{"formula": "monoclinic HfNbN₂", "sg": "C2", "xc": "LDA", "density of states within about 0.4 eV of the Fermi level [states/eV per atom]": 0.334}
{"formula": "Fe7Si4", "sg": "P-6m2", "case": "on the lattice of Fe7Ge4", "xc": "r2SCAN", "density of states within about 0.4 eV of the Fermi level [states/eV per atom]": 0.597, "spin polarisation near the Fermi level [%]": -43.31, "largest spin moment on one atom [μB]": 2.842}
{"formula": "monoclinic WMo₃N₂", "sg": "C2/m", "case": "ε_biax = +2% in the (010) plane, all other strains zero", "xc": "LDA", "density of states within about 0.4 eV of the Fermi level [states/eV per atom]": 0.579, "energy relative to the unstrained cell [meV/atom]": 20.14, "mean in-plane stress, positive in tension [GPa]": 13.39}
{"formula": "monoclinic TiSn₃Se₈", "sg": "P2/m", "case": "biaxially strained by +2.25% in the (100) plane", "xc": "revTPSS", "density of states within about 0.4 eV of the Fermi level [states/eV per atom]": 0.328}
{"formula": "mu-Nb₆Fe₇", "sg": "R3̄m", "case": "ε_biax = +2% in the (0001) plane, all other strains zero", "xc": "PBE", "density of states within about 0.4 eV of the Fermi level [states/eV per atom]": 1.210, "spin polarisation near the Fermi level [%]": -6.59, "largest spin moment on one atom [μB]": 1.756, "mean in-plane stress, positive in tension [GPa]": 8.192}
{"formula": "WS2", "sg": "Pnma", "xc": "PBE", "density of states within about 0.4 eV of the Fermi level [states/eV per atom]": 0.543}
{"formula": "orthorhombic HgSTe₄", "sg": "Pmmn", "xc": "TPSS", "remark": "doubtful", "density of states within about 0.4 eV of the Fermi level [states/eV per atom]": 0.510}
{"formula": "orthorhombic Y₂Ru₂GeSi", "sg": "Pmn2₁", "case": "uniaxial strain ε = +1.5% along [100]", "xc": "LDA", "density of states within about 0.4 eV of the Fermi level [states/eV per atom]": 0.662}
{"formula": "orthorhombic AlVAs₂I₂", "sg": "Amm2", "case": "uniaxial strain ε = -1.5% along [100]", "xc": "LDA", "density of states within about 0.4 eV of the Fermi level [states/eV per atom]": 0.604, "largest spin moment on one atom [μB]": 2.346}
{"formula": "orthorhombic TiSnSe₄", "sg": "Imma", "case": "biaxially strained by -0.75% in the (001) plane", "xc": "PBE", "density of states within about 0.4 eV of the Fermi level [states/eV per atom]": 0.343}
{"formula": "orthorhombic HfMoS₅", "sg": "Pmn2₁", "xc": "PBE", "density of states within about 0.4 eV of the Fermi level [states/eV per atom]": 0.429}
{"formula": "TaSi3C4", "sg": "P3m1", "case": "+3% uniaxial strain along [11-20]", "xc": "PBE", "density of states within about 0.4 eV of the Fermi level [states/eV per atom]": 0.153, "energy relative to the unstrained cell [meV/atom]": 11.29, "uniaxial stress, positive in tension [GPa]": 10.42}
{"formula": "orthorhombic Mo₃ReS₈", "sg": "Pmm2", "xc": "GFN1-xTB (tight binding)", "density of states within about 0.4 eV of the Fermi level [states/eV per atom]": 0.239}
{"formula": "trigonal Sn₂Si₆C₇Ge", "sg": "P3m1", "case": "biaxially strained by +2.4% in the (0001) plane", "xc": "LDA", "density of states within about 0.4 eV of the Fermi level [states/eV per atom]": 0.089, "mean in-plane stress, positive in tension [GPa]": 7.830}
{"formula": "FeSbS4", "sg": "Cmmm", "xc": "PBEsol", "remark": "doubtful: the average over energy may be far from the value at the Fermi level itself, and can even change the other way", "density of states within about 0.4 eV of the Fermi level [states/eV per atom]": 0.698}
{"formula": "trigonal MoSi₂C₃", "sg": "P3m1", "xc": "PBE", "density of states within about 0.4 eV of the Fermi level [states/eV per atom]": 0.314}
{"formula": "Ta5Cr3Al2C6", "sg": "P3m1", "xc": "PBE", "remark": "doubtful", "density of states within about 0.4 eV of the Fermi level [states/eV per atom]": 0.474}
{"formula": "trigonal Ag₆TeSe₅", "sg": "P3m1", "xc": "r2SCAN", "density of states within about 0.4 eV of the Fermi level [states/eV per atom]": 0.332}
{"formula": "trigonal Ta₄MoN₄Cl₄", "sg": "P3m1", "xc": "PBE", "density of states within about 0.4 eV of the Fermi level [states/eV per atom]": 0.463}
{"formula": "trigonal TaNb₃S₄Se₄", "sg": "P3m1", "case": "biaxially strained by +1.2% in the (0001) plane", "xc": "GFN1-xTB (tight binding)", "remark": "doubtful: the average over energy may be far from the value at the Fermi level itself, and can even change the other way", "density of states within about 0.4 eV of the Fermi level [states/eV per atom]": 0.960}
{"formula": "orthorhombic Mo₃ReTe₈", "sg": "Pmm2", "xc": "rev-vdW-DF2", "density of states within about 0.4 eV of the Fermi level [states/eV per atom]": 0.239}
{"formula": "monoclinic Ta₂SbAsS₁₀", "sg": "Pm", "case": "P = 10 GPa", "xc": "optB86b-vdW", "density of states within about 0.4 eV of the Fermi level [states/eV per atom]": 0.279}
{"formula": "W4Mo3N7", "sg": "P-6m2", "case": "+2.4% biaxial strain in the (11-20) plane, other dimensions held", "xc": "PBE", "density of states within about 0.4 eV of the Fermi level [states/eV per atom]": 0.594}
{"formula": "tetragonal Ba₂AuGaF₈", "sg": "P4mm", "xc": "rev-vdW-DF2", "density of states within about 0.4 eV of the Fermi level [states/eV per atom]": 0.140}
{"formula": "hexagonal YNi₄B", "sg": "P6/mmm", "xc": "LAK", "density of states within about 0.4 eV of the Fermi level [states/eV per atom]": 0.568}
{"formula": "Ag3Bi2PS6", "sg": "P-3m1", "xc": "PBEsol", "remark": "doubtful", "density of states within about 0.4 eV of the Fermi level [states/eV per atom]": 0.098}
{"formula": "orthorhombic ZrW₃Si₈", "sg": "Amm2", "xc": "PBEsol", "density of states within about 0.4 eV of the Fermi level [states/eV per atom]": 0.434}
{"formula": "trigonal VSn₃S₇Se", "sg": "P3m1", "case": "biaxially strained by +1% in the (0001) plane", "xc": "rev-vdW-DF2", "density of states within about 0.4 eV of the Fermi level [states/eV per atom]": 0.313, "spin polarisation near the Fermi level [%]": 70.01, "largest spin moment on one atom [μB]": 1.289, "energy relative to the unstrained cell [meV/atom]": 1.702, "mean in-plane stress, positive in tension [GPa]": 1.182}
{"formula": "monoclinic Zr₂Ti₂Hf₃Si₅", "sg": "C2", "case": "P = 4.5 GPa", "xc": "r2SCAN", "density of states within about 0.4 eV of the Fermi level [states/eV per atom]": 0.608}
{"formula": "monoclinic TaWMo₂Se₈", "sg": "Cm", "case": "uniaxial strain ε = +1.5% along [001]", "xc": "PBE+D3(BJ)", "remark": "doubtful", "density of states within about 0.4 eV of the Fermi level [states/eV per atom]": 0.267}
{"formula": "orthorhombic BaSrRu₂O₆", "sg": "Imm2", "xc": "PBEsol", "density of states within about 0.4 eV of the Fermi level [states/eV per atom]": 0.559, "spin polarisation near the Fermi level [%]": -10.34, "largest spin moment on one atom [μB]": 0.870}
{"formula": "rhombohedral TaNb₆C₇", "sg": "R3̄m", "xc": "r2SCAN+SOC", "density of states within about 0.4 eV of the Fermi level [states/eV per atom]": 0.354}